the gas-phase reaction GeH3(OH) → GeH3 + OH was studied in a collision-limit estimate on ωB97M-V//PBE0-D3(BJ) (remark: not checked against measurements), where its log10 of an upper bound on the high-pressure rate constant in s⁻¹ (200 °C) equals -28.0, its log10 of an upper bound on the high-pressure rate constant in s⁻¹ (300 °C) equals -20.1 and its log10 of an upper bound on the high-pressure rate constant in s⁻¹ (400 °C) equals -14.5. Within rev-vdW-DF2, CHCHCHC adsorbed on Si-terminated t-MoSi2(112) is found to have a shortest bond from adsorbate C to surface Si of 1.86 Å, a shortest bond from adsorbate C to surface Mo of 2.29 Å, a longest C-C bond length within the adsorbate of 1.49 Å and a longest C-H bond length within the adsorbate of 1.10 Å.